Simulation summary

wurtzite-type AlN with zinc substituted on 8.33% and germanium on 8.33% of the cation sites, zero stress, one Al40Zn4Ge4N48 SQS supercell, coherent switching path through the planar layered-hexagonal structure; DFT (LDA) (remark: not checked against measurements); barrier height for polarization switching: 236.4 meV per formula unit; energy difference between the reversed and initial states at fixed dopant positions: 1.8 meV per formula unit; half the switched polarization along c: 136.8 μC cm⁻²
polar Pca2₁ phase of ZrO2 with 6.25 cat.% Y and 6.25 cat.% Nb, (001) film, +2% biaxial strain, Zr28Y2Nb2O64 SQS cell, homogeneous polarization switching via Pbcm with O crossing the cation planes; DFT (PBEsol) (remark: not checked against measurements); barrier height for polarization switching: 138.0 meV per formula unit; energy difference between the reversed and initial states at fixed dopant positions: 0.4 meV per formula unit; half the switched polarization along c: 70.4 μC cm⁻²
wurtzite-type ZnO with cadmium substituted on 8.33% of the cation sites, (0001) film, +3% biaxial strain, Zn44Cd4O48 SQS cell, homogeneous polarization switching via the h-BN-like structure; r2SCAN+rVV10 (remark: not checked against measurements); barrier height for polarization switching: 105.9 meV per formula unit; energy difference between the reversed and initial states at fixed dopant positions: 0.0 meV per formula unit; half the switched polarization along c: 69.5 μC cm⁻²
wurtzite-type GaN with zinc substituted on 8.33% and titanium on 8.33% of the cation sites, (0001) film, biaxial strain ε = +2%, one Ga40Zn4Ti4N48 quasirandom cell, lowest-lying unconstrained +P to −P path found, 48 f.u.; DFT (LDA) (remark: not checked against measurements); barrier height for polarization switching: 94.6 meV per formula unit
polar Pca2₁ phase of Hf0.5Zr0.5O2 with 9.38 cat.% Y and 9.38 cat.% V, cell relaxed to zero stress, single Hf13Zr13Y3V3O64 SQS, lowest-energy polarization inversion path found with no imposed uniformity, 32 f.u.; DFT (PBEsol) (remark: not checked against measurements; the polar phase is strongly distorted; the path passes a structure below both polar states); barrier height for polarization switching: 15.1 meV per formula unit
polar Pca2₁ phase of ZrO2 with 3.12 cat.% Zn and 3.12 cat.% W, fully relaxed, one Zr30ZnWO64 SQS, uniform switching through the tetragonal P4_2/nmc structure; HSE06 on r2SCAN+rVV10 geometries (remark: not checked against measurements); barrier height for polarization switching: 32.2 meV per formula unit
polar Pca2₁ phase of Hf0.5Zr0.5O2 with 3.12 cat.% Ge and 3.12 cat.% Ce, fully relaxed, one Hf15Zr15GeCeO64 SQS, uniform switching through the tetragonal P4_2/nmc structure; DFT (r2SCAN) (remark: not checked against measurements); barrier height for polarization switching: 31.9 meV per formula unit; energy difference between the reversed and initial states at fixed dopant positions: -5.4 meV per formula unit; half the switched polarization along c: 46.3 μC cm⁻²
Y-doped ferroelectric orthorhombic HfO2 (Pca2_1) with 12.5% of the cations substituted, the dopants clustered on neighboring sites and charge-compensating vacancies on 3.12% of the O sites, unstressed, Hf28Y4O62 simulation cell, polarization switching of 32 f.u. along the lowest unconstrained path identified; HSE06 on r2SCAN+rVV10 geometries (remark: not checked against measurements); barrier height for polarization switching: 23.5 meV per formula unit